Crystal; Space group; Case; Functional; Remark; Result; experiment
Y3Rh4In7; No. 2; neutral Y on the Rh site (9-fold site), simulation box of 28 atoms; hybrid DFT (HSE06); -; density of states within about 0.4 eV of the Fermi level 0.403 states/eV per atom; -
Zr8Au; No. 139; (101)-oriented surface, t_film = 11.6 Å; hybrid DFT (HSE06); doubtful: it includes the strain energy of another functional's geometry; surface energy 1.7 J/m²; -
HfTi2GeO8; No. 25; Sb at the Ge position, 1 out of 4; MACE-MPA-0 (machine-learned potential); -; substitution energy 0.9 eV; -
BaScCuSe3; No. 11; Sb at the Se position (next to 1 Cu and 2 Sc), 1 out of 12; hybrid DFT (HSE06); doubtful: a missing or small moment may come from starting with too little spin, or none; substitution energy 3.3 eV; -
Cs2BaCdAs2; No. 115; -; PET-OMAD-S+D3(BJ) (machine-learned potential); -; volume 34 Å³ per atom; -
Ir2Rh; No. 139; (100)-oriented surface, t_film = 5.4 Å; DFT (r2SCAN); -; surface energy 3.1 J/m²; -
MgHfZn2; No. 225; (110)-oriented surface, t_film = 4.6 Å; r2SCAN+SOC; -; surface energy 1.2 J/m²; -
Hf2Ta2C3; No. 2; neutral Ta on the Hf site, 35-atom supercell, elemental reference states; hybrid DFT (HSE06); doubtful: it includes the strain energy of another functional's geometry; defect formation energy 0.6 eV; -
YScN2; No. 160; -; DFT (r2SCAN); -; "lattice constant a 3.326 Å; lattice constant c 65.15 Å"; -
hexagonal perovskite Ba5Ta4O15; -; P at the O position (site 1 of 3), 1 out of 15; DFT (r2SCAN); -; calculated gap between filled and empty levels 0.000 eV; -
HfRh6Ge3P; P-6m2; neutral H interstitial, 33-atom cell, from the pure elements; hybrid DFT (HSE06); doubtful: it includes the strain energy of another functional's geometry; defect formation energy 0.6 eV; -
In2S3; No. 55; -; evGW0@r2SCAN; -; "calculated widest gap near the Fermi level 2.161 eV; calculated gap between filled and empty levels 2.161 eV"; In2S3 (β, I41/amd): band gap = 2.0 eV
CaSc2Pt3; No. 123; (110)-oriented surface, t_film = 9.2 Å; DFT (r2SCAN); -; "mean distance to the nearest neighbour 2.740 Å; distance between the film's outermost nuclei 7.547 Å; shortest distance between two atoms 2.621 Å"; -
Ag5Cu3; No. 123; Pb at the Ag position (site 2 of 3), 1 out of 20; DFT (r2SCAN); -; substitution energy 0.4 eV; -
GeSi5C5Sn; No. 3; neutral C monovacancy (site 2 of 3), 24-atom supercell, elemental reference states; SevenNet-0 (machine-learned potential); -; defect formation energy 1.1 eV; -
AgAlO2; I-42d; (110) surface, 10.5 Å film; hybrid DFT (HSE06); -; "mean distance to the nearest neighbour 1.861 Å; distance between the film's outermost nuclei 9.647 Å; shortest distance between two atoms 1.672 Å"; -